Simulation summary

At the HISS level, an O vacancy with 2 N in place of 2 O beside it near the interface of amorphous Al2O3 on amorphous SiO2 (0.6 Å into the amorphous Al2O3 from interface 1) (remark: one site in one model; a metastable level in HSE06; involves a charge at which two N have bonded as N2 or its anion; the defect moves or rebonds away from this site; a nearby site is lower; a lower state of another sort isn't counted; includes a wider rearrangement of the stack; an unsure charge correction; the same calculation in HSE06 missed its lab check) shows an E(+3/+2) − E_V, with E_V of amorphous Al2O3 of 2.37 eV.